- 1T-tantalum diselenide: r2SCAN+D3(BJ) lattice parameter along the a axis 3.484 Å, lattice constant c 6.295 Å, density 8.503 g cm⁻³, nearest-neighbor distance averaged over all atoms 2.591 Å, average distance d<sub>avg</sub> from Ta to the 6 nearest atoms 2.591 Å; vs lab value: a = 3.477, c = 6.272 Å (1T), density 8.569 g/cm³ (1T)
- La2SiO5 (P21/c), B substituting for Si, 1 in 4: HSE06 lattice parameter along the a axis 9.169 Å, b 7.709 Å, lattice constant c 6.969 Å, average distance from the dopant site to its 4 nearest neighbors 1.477 Å, change in cell volume per atom -1.346 %
- V2Pd (P4/nmm): r2SCAN lattice parameter along the a axis 2.971 Å, lattice constant c 9.384 Å, density 8.353 g cm⁻³, nearest-neighbor distance averaged over all atoms 2.569 Å, minimum nearest-neighbour distance 2.553 Å
- Ir<sub>4</sub>CuGa<sub>3</sub> (Fmmm, no. 69): r2SCAN lattice parameter along the a axis 6.004 Å, b 6.013 Å, lattice constant c 12.00 Å, density 15.96 g cm⁻³, nearest-neighbor distance averaged over all atoms 2.576 Å, average distance d<sub>avg</sub> from Ga to the 8 nearest atoms 2.600 Å
- Ti<sub>2</sub>Mo<sub>8</sub>Ge<sub>3</sub>Si<sub>3</sub> (P1, no. 1): r2SCAN lattice parameter along the a axis 4.917 Å, b 7.324 Å, lattice constant c 7.340 Å
- Y2CI2 (R-3m): HSE06+D3 lattice parameter along the a axis 3.841 Å, lattice constant c 31.91 Å, density 5.421 g cm⁻³, nearest-neighbor distance averaged over all atoms 2.778 Å, mean interlayer distance 10.64 Å
- MgMnRhPt (F-43m, no. 216): PBEsol lattice parameter along the a axis 6.108 Å, density 11.00 g cm⁻³, nearest-neighbor distance averaged over all atoms 2.645 Å, minimum nearest-neighbour distance 2.645 Å
- ordered CdSe<sub>0.125</sub>Te<sub>0.875</sub> (P3m1, no. 156), Bi<sub>Te</sub> defect (site 1 of 7), substituted fraction x = 1/21: r2SCAN lattice parameter along the a axis 4.590 Å, lattice constant c 30.27 Å, average distance from the dopant site to its 4 nearest neighbors 2.855 Å, change in cell volume per atom 0.233 %